DFT results

According to SevenNet-l3i5 (machine-learned potential), GaIn3P2Sb2 (R3m, No. 160) (remark: without LO-TO splitting) has a top optical phonon of 312 cm⁻¹.